DFT results

Calculations on a (010)-oriented HfTiN surface in Cmmm, #65 (d_slab = 11.2 Å) with GGA-PBEsol yield an avg. NN distance r_NN of 2.114 Å, a z_max − z_min of the slab's atomic positions of 10.33 Å and a smallest interatomic separation of 2.069 Å. Calculations on Ru_Ti in TiNbO₄ in Pmma, #51 (1 of 4 replaced) with GGA-PBEsol yield an average DOS within approximately ±0.4 eV of the Fermi level of 0.252 states/eV per atom.